Interstitial Os in diamond cubic Si (space group Fd-3m) (charge -1, spin 1/2, about D2d symmetry, nucleus: Si with 4 Si at 2.35 to 2.36 Å, 4.49 Å from the atom with the most spin, mean of 8 alike) was studied in HSE06 (remark: the isotropic part lacks core polarization), where its isotropic ²⁹Si hyperfine coupling a equals -21.4 MHz and its axial ²⁹Si hyperfine coupling b (A∥ = a + 2b) equals -1.38 MHz.